rhombohedral ordered ZnS0.5Te0.5 (R3m) was studied in PBEsol, where its G_VRH equals 27.46 GPa, its E_VRH equals 71.60 GPa, its stiffness matrix element C11 equals 102.6 GPa, its stiffness matrix element C12 equals 39.90 GPa and its stiffness matrix element C13 equals 36.70 GPa.
wurtzite ZnO (ε_biax = -1% in the (0001) plane) was studied in PET-OMAD-S (machine-learned potential), where its E_strain equals 1.547 meV/atom and its ⟨σ_∥⟩ (tension positive) equals -2.087 GPa.